[scalar-relativistic r²SCAN] isolated Kr⁰–Pt⁰ atom pair, lowest-lying state found, unrestricted orbitals: N↑ − N↓ at 2.4 Å separation = 0.00, N↑ − N↓ at 2.6 Å separation = 2
[scalar-relativistic r²SCAN] isolated P⁰–Ba⁰ atom pair, lowest-lying state found, unrestricted orbitals (remark: spin-contaminated, so the true ground state's may differ): N↑ − N↓ at 0.25 Å separation = 3, N↑ − N↓ at 0.3 Å separation = 3
[scalar-relativistic MP2] isolated Sc⁰–Mn⁰ atom pair, lowest-lying state found, unrestricted orbitals (remark: less sure, as one determinant describes the pair poorly; unlike r2SCAN's): N↑ − N↓ at 1.4 Å separation = 0.00, N↑ − N↓ at 1.5 Å separation = 0.00, N↑ − N↓ at 1.6 Å separation = 0.00, N↑ − N↓ at 1.8 Å separation = 0.00
[scalar-relativistic MP2] isolated F⁰–Cd⁰ atom pair, lowest-lying state found, unrestricted orbitals (remark: unlike r2SCAN's): N↑ − N↓ at 0.25 Å separation = 1, N↑ − N↓ at 0.3 Å separation = 1
[scalar-relativistic CCSD(T)] isolated Ti⁰–Se⁰ atom pair, lowest-lying state found, unrestricted orbitals (remark: unlike r2SCAN's): N↑ − N↓ at 1.4 Å separation = 0.00, N↑ − N↓ at 1.5 Å separation = 0.00, N↑ − N↓ at 1.6 Å separation = 0.00, N↑ − N↓ at 1.8 Å separation = 0.00
[scalar-relativistic Hartree-Fock] isolated Cl⁰–As⁰ atom pair, lowest-lying state found, unrestricted orbitals (remark: unlike r2SCAN's): N↑ − N↓ at 0.4 Å separation = 4
[scalar-relativistic r²SCAN] isolated C⁰–Nb⁰ atom pair, lowest-lying state found, unrestricted orbitals (remark: spin-contaminated, so the true ground state's may differ): N↑ − N↓ at 1 Å separation = 1, N↑ − N↓ at 1.5 Å separation = 1
[scalar-relativistic r²SCAN] isolated Ni⁰–Sb⁰ atom pair, lowest-lying state found, unrestricted orbitals: N↑ − N↓ at 0.7 Å separation = 1, N↑ − N↓ at 0.8 Å separation = 1, N↑ − N↓ at 0.9 Å separation = 1, N↑ − N↓ at 1 Å separation = 1, N↑ − N↓ at 1.1 Å separation = 1, N↑ − N↓ at 1.2 Å separation = 3
[scalar-relativistic r²SCAN] isolated Be⁰–Ar⁰ atom pair, lowest-lying state found, unrestricted orbitals: N↑ − N↓ at 0.07 Å separation = 4, N↑ − N↓ at 0.1 Å separation = 4, N↑ − N↓ at 0.125 Å separation = 2, N↑ − N↓ at 0.15 Å separation = 2, N↑ − N↓ at 0.2 Å separation = 2, N↑ − N↓ at 0.25 Å separation = 2
[scalar-relativistic r²SCAN] neutral Ge atom in vacuum, lowest-lying state identified in unrestricted calculations: net number of unpaired spins = 2, highest occupied orbital energy = -4.69 eV
[scalar-relativistic r²SCAN] isolated Ag⁰–Pb⁰ atom pair, lowest-lying state found, unrestricted orbitals: N↑ − N↓ at 0.4 Å separation = 1, N↑ − N↓ at 0.45 Å separation = 1, N↑ − N↓ at 0.5 Å separation = 1, N↑ − N↓ at 0.7 Å separation = 1, N↑ − N↓ at 0.8 Å separation = 1, N↑ − N↓ at 0.9 Å separation = 1
[scalar-relativistic r²SCAN] isolated Se⁰–Xe⁰ atom pair, lowest-lying state found, unrestricted orbitals: N↑ − N↓ at 1.4 Å separation = 0.00, N↑ − N↓ at 1.5 Å separation = 0.00, N↑ − N↓ at 1.6 Å separation = 0.00, N↑ − N↓ at 1.8 Å separation = 0.00, N↑ − N↓ at 2 Å separation = 0.00, N↑ − N↓ at 2.2 Å separation = 0.00
[scalar-relativistic PBE0] isolated In⁰–Bi⁰ atom pair, lowest-lying state found, unrestricted orbitals (remark: unlike r2SCAN's): N↑ − N↓ at 0.45 Å separation = 2, N↑ − N↓ at 0.5 Å separation = 2
[scalar-relativistic r²SCAN] isolated Zr⁰–Lu⁰ atom pair, lowest-lying state found, unrestricted orbitals: N↑ − N↓ at 0.35 Å separation = 3, N↑ − N↓ at 0.4 Å separation = 1, N↑ − N↓ at 0.45 Å separation = 1, N↑ − N↓ at 0.5 Å separation = 1, N↑ − N↓ at 0.6 Å separation = 1, N↑ − N↓ at 0.7 Å separation = 1
[scalar-relativistic r²SCAN] isolated Cr⁰–Re⁰ atom pair, lowest-lying state found, unrestricted orbitals: N↑ − N↓ at 1.3 Å separation = 1, N↑ − N↓ at 1.4 Å separation = 1, N↑ − N↓ at 1.5 Å separation = 1, N↑ − N↓ at 1.6 Å separation = 1
[scalar-relativistic MP2] an isolated pair of neutral Ag and Os atoms, lowest electronic state found, spin-unrestricted (remark: unlike r2SCAN's): N↑ − N↓ at 1.8 Å separation = 5
[scalar-relativistic CCSD(T)] an isolated pair of neutral Co and Sr atoms, lowest electronic state found, spin-unrestricted (remark: unlike r2SCAN's): N↑ − N↓ at 2.2 Å separation = 3
[scalar-relativistic r²SCAN] an isolated pair of neutral V and Ru atoms, lowest electronic state found, spin-unrestricted: N↑ − N↓ at 0.6 Å separation = 3, N↑ − N↓ at 0.7 Å separation = 1, N↑ − N↓ at 0.8 Å separation = 1, N↑ − N↓ at 0.9 Å separation = 1, N↑ − N↓ at 1 Å separation = 1, N↑ − N↓ at 1.1 Å separation = 1
[scalar-relativistic r²SCAN] isolated Br⁰–La⁰ atom pair, lowest-lying state found, unrestricted orbitals: N↑ − N↓ at 1.5 Å separation = 2, N↑ − N↓ at 1.6 Å separation = 2, N↑ − N↓ at 1.8 Å separation = 2, N↑ − N↓ at 2 Å separation = 2, N↑ − N↓ at 2.2 Å separation = 2, N↑ − N↓ at 2.4 Å separation = 2
[scalar-relativistic ωB97M-V] isolated Mo⁰–Ir⁰ atom pair, lowest-lying state found, unrestricted orbitals (remark: unlike r2SCAN's): N↑ − N↓ at 0.35 Å separation = 3, N↑ − N↓ at 0.45 Å separation = 5
[scalar-relativistic r²SCAN] isolated Nb⁰–Pt⁰ atom pair, lowest-lying state found, unrestricted orbitals: N↑ − N↓ at 0.35 Å separation = 1, N↑ − N↓ at 0.4 Å separation = 1, N↑ − N↓ at 0.45 Å separation = 3, N↑ − N↓ at 0.5 Å separation = 5, N↑ − N↓ at 0.6 Å separation = 5, N↑ − N↓ at 0.7 Å separation = 3
[scalar-relativistic ωB97M-V] isolated Ru⁰–W⁰ atom pair, lowest-lying state found, unrestricted orbitals (remark: unlike r2SCAN's): N↑ − N↓ at 0.6 Å separation = 2
[scalar-relativistic r²SCAN] isolated P⁰–Lu⁰ atom pair, lowest-lying state found, unrestricted orbitals: N↑ − N↓ at 0.6 Å separation = 2, N↑ − N↓ at 0.7 Å separation = 2, N↑ − N↓ at 0.8 Å separation = 2, N↑ − N↓ at 0.9 Å separation = 2, N↑ − N↓ at 1 Å separation = 2, N↑ − N↓ at 1.1 Å separation = 2
[scalar-relativistic LDA] an isolated pair of neutral Ag and Tl atoms, lowest electronic state found, spin-unrestricted (remark: unlike r2SCAN's): N↑ − N↓ at 1.6 Å separation = 0.00
[scalar-relativistic r²SCAN] an isolated pair of neutral Sr and Nb atoms, lowest electronic state found, spin-unrestricted: N↑ − N↓ at 0.7 Å separation = 1, N↑ − N↓ at 0.8 Å separation = 1, N↑ − N↓ at 0.9 Å separation = 1, N↑ − N↓ at 1 Å separation = 3, N↑ − N↓ at 1.1 Å separation = 1, N↑ − N↓ at 1.2 Å separation = 3
[scalar-relativistic r²SCAN] isolated Al⁰–Y⁰ atom pair, lowest-lying state found, unrestricted orbitals: N↑ − N↓ at 0.2 Å separation = 2, N↑ − N↓ at 0.25 Å separation = 2, N↑ − N↓ at 0.3 Å separation = 2, N↑ − N↓ at 0.35 Å separation = 2, N↑ − N↓ at 0.4 Å separation = 2, N↑ − N↓ at 0.45 Å separation = 2
[scalar-relativistic r²SCAN] isolated Te⁰–Ta⁰ atom pair, lowest-lying state found, unrestricted orbitals: N↑ − N↓ at 1.1 Å separation = 1, N↑ − N↓ at 1.2 Å separation = 1, N↑ − N↓ at 1.3 Å separation = 1, N↑ − N↓ at 1.4 Å separation = 3, N↑ − N↓ at 1.5 Å separation = 3, N↑ − N↓ at 1.6 Å separation = 3
[scalar-relativistic r²SCAN] an isolated pair of neutral F and K atoms, lowest electronic state found, spin-unrestricted: N↑ − N↓ at 0.45 Å separation = 2, N↑ − N↓ at 0.5 Å separation = 2, N↑ − N↓ at 0.6 Å separation = 0.00, N↑ − N↓ at 0.7 Å separation = 0.00, N↑ − N↓ at 0.8 Å separation = 0.00, N↑ − N↓ at 0.9 Å separation = 0.00
[scalar-relativistic Hartree-Fock] an isolated pair of neutral K and In atoms, lowest electronic state found, spin-unrestricted (remark: unlike r2SCAN's): N↑ − N↓ at 0.3 Å separation = 2, N↑ − N↓ at 0.45 Å separation = 4
[scalar-relativistic LDA] isolated N⁰–Ta⁰ atom pair, lowest-lying state found, unrestricted orbitals (remark: unlike r2SCAN's): N↑ − N↓ at 0.5 Å separation = 0.00, N↑ − N↓ at 0.8 Å separation = 2, N↑ − N↓ at 1.2 Å separation = 0.00
[scalar-relativistic r²SCAN] isolated Mn⁰–Re⁰ atom pair, lowest-lying state found, unrestricted orbitals: N↑ − N↓ at 1.3 Å separation = 2, N↑ − N↓ at 1.4 Å separation = 2, N↑ − N↓ at 1.5 Å separation = 2, N↑ − N↓ at 1.6 Å separation = 2
[scalar-relativistic r²SCAN] an isolated pair of neutral Ga and Hf atoms, lowest electronic state found, spin-unrestricted: N↑ − N↓ at 0.35 Å separation = 3, N↑ − N↓ at 0.4 Å separation = 1, N↑ − N↓ at 0.45 Å separation = 1, N↑ − N↓ at 0.5 Å separation = 1, N↑ − N↓ at 0.6 Å separation = 3, N↑ − N↓ at 0.7 Å separation = 3